DFT results

Compound & Space group & System & Theory & Remark & Result \\
\hline
beta-GaAlO3 & C2/m & +2.4% biaxial strain in the (010) plane & DFT (PBE) & - & maximum first-shell bond length around aluminum 1.847 Å; perpendicular strain ε$_{⊥}$ along the (010) normal -1.147 % \\
Al3 In1 N6 Sc2 & Amm2, #38 & - & DFT (PBE) & doubtful & maximum first-shell bond length around aluminum 2.252 Å \\
Al6 N8 Sn1 Zn1 & Pm, #6 & ε_[010] = -3%, uniaxial & DFT (PBE) & - & maximum first-shell bond length around aluminum 1.953 Å; average lateral strain 0.694 % \\
Al3 Cu2 Ir1 & Cmmm, #65 & - & r2SCAN meta-GGA & - & maximum first-shell bond length around aluminum 2.988 Å \\
Al1 As1 Ga5 P5 & Cm, #8 & (001) biaxial strain, ε = -1% & DFT-LDA & - & maximum first-shell bond length around aluminum 2.465 Å; perpendicular strain ε$_{⊥}$ along the (001) normal 0.719 % \\
Al1 B2 Ga3 N6 & Amm2, #38 & 1 GPa & rev-vdW-DF2 & - & maximum first-shell bond length around aluminum 1.790 Å; volume strain ε$_{V}$ -3.154 % \\
theta-Al$_{2}$O$_{3}$ & - & (001) biaxial strain, ε = -1.5% & DFT (PBEsol) & - & maximum first-shell bond length around aluminum 1.975 Å; perpendicular strain ε$_{⊥}$ along the (001) normal 0.904 % \\
Ga3AlSb2As2 & Pmm2 & +2% biaxial strain in the (100) plane & r2SCAN meta-GGA & - & maximum first-shell bond length around aluminum 2.669 Å; perpendicular strain ε$_{⊥}$ along the (100) normal -0.977 % \\
Al4 P2 Se1 Te1 & Fmm2, #42 & 6 GPa & DFT (PBEsol) & - & maximum first-shell bond length around aluminum 2.625 Å; volume strain ε$_{V}$ -12.08 % \\
Al1 B7 P8 & Imm2, #44 & 1 GPa & PBE+D3(BJ) & - & maximum first-shell bond length around aluminum 2.065 Å; volume strain ε$_{V}$ -3.144 % \\
Al1 Ga2 In1 S6 & Cm, #8 & ε_[010] = +1.5%, uniaxial & DFT (PBEsol) & - & maximum first-shell bond length around aluminum 2.524 Å; average lateral strain -0.441 % \\
Al4 As4 In1 Sb1 & Imm2, #44 & ε_[100] = -1.2%, uniaxial & DFT-LDA & - & maximum first-shell bond length around aluminum 2.608 Å; average lateral strain 0.321 % \\